With r²SCAN, we obtain for ScMg3 (space group Amm2) a volume of 23.2 Å³ per atom.

With PBE-D3, we obtain for SiO₂ in the ITW zeolite structure with 0 –CF₂– links a stiffness under even strain of 14.9 GPa, a static permittivity of 3.41 and a density of 1.87 g/cm³.

With DD-r²SCANH with spin-orbit coupling, we obtain for reidite (ZrSiO4) (space group I41/a) a theoretical band gap of 7.01 eV. Experimentally, ZrSiO4 (phase not stated) has a band gap of 6.5 eV.

With HSE06, we obtain for BaCeN2 (space group P63/mmc) a theoretical least direct gap of 1.71 eV.

With r²SCAN+rVV10, we obtain for PbI₂ (space group #225) a density of 6.31 g/cm³, an energy above competing phases of 113 meV/atom and a cohesive energy of 2.62 eV/atom. In experiments on PbI2 (P-3m1), the cohesive energy is 139.7 kcal/mol. In experiments on PbI2 (hexagonal, layered, P-3m1), the density is 6.2 g/cm³.

With r²SCAN, we obtain for Sr₂ScSn₂ (space group #65) a theoretical band gap of 0.00 eV.

With r²SCAN, we obtain for the (001) surface of Ca2Sc2Ru3H2 (space group I4/mmm) a surface energy of 0.27 J/m².

With r²SCAN, we obtain for Rh3Te2 (space group Cmcm) a net magnetic moment of 0.00 μB per atom.

Calculations on ScRe₂SiC (space group #63) with r²SCAN yield a formation energy of -0.40 eV per atom.

With RPBE, we obtain for the (001) surface of Pt2PbBi2Sb (space group Pm) an adsorption energy of H by RPBE of -0.15 eV, an adsorption energy of CO by RPBE of -0.75 eV and an adsorption energy of H less that of CO by RPBE of 0.60 eV.

With r²SCAN+rVV10, we obtain for Ba2CuO2I (space group Pmmn) a lowest optical vibration at Γ of 36 cm⁻¹ and a highest vibration at Γ, with the longitudinal shift of 677 cm⁻¹.

Calculations on NaY₂GaSe₄ (space group #12) with HSE06 yield a theoretical band gap of 1.85 eV.

With r²SCAN+rVV10, we obtain for Cs₂Pd₆Tl₃Pb₇ (space group #6) a net magnetic moment of 0.00 μB per atom.

With PBE, we obtain for the high-k/metal gate stack of TaC over 1.8 nm HfO₂ over 0.5 nm SiO₂ with 3 N incorporated in the oxygen plane and 4 Hf in the contact plane a threshold voltage of -0.327 V, a log10 of the gate leakage of -0.187 A/cm², a channel charge of 20.3 10¹²/cm², an effective work function of 3.87 eV and a work of separation of 7.61 J/m².

With r²SCAN, we obtain for MgIr3 (space group Imm2) a density of 17.34 g/cm³, an energy above competing phases of -24 meV/atom, a cohesive energy of 6.05 eV/atom and a states at Fermi level of 0.43 per eV per atom.

With r²SCAN, we obtain for LiAlS₂ (space group #1) a net magnetic moment of 0.00 μB per atom.

Calculations on wolframite-type GaTaO4 (space group P2/c) with r²SCAN yield an electronic permittivity by r2SCAN of 4.63.

With r²SCAN, we obtain for Ir₆Sn₃Ge₂B₂ (space group #189) a formation energy of -0.18 eV per atom.

With r²SCAN, we obtain for RaYS₂ (space group #166) a volume of 27.1 Å³ per atom.

With r²SCAN, we obtain for Ti₃Mo₂Si₃ (space group #193) a net magnetic moment of 0.00 μB per atom.

Calculations on CsPtSn₄ (space group #140) with PBE yield a formation energy of -0.32 eV per atom.

Calculations on Ra₂LaTaO₆ (space group #12) with r²SCAN yield a formation energy of -3.32 eV per atom.

Calculations on the LaNiSn (210) surface (space group #62) (nonmagnetic calculation) with r²SCAN yield a work function of 3.35 eV.

With r²SCAN+rVV10, we obtain for the LiGaGe (110) surface (space group #216) a work function of 3.70 eV.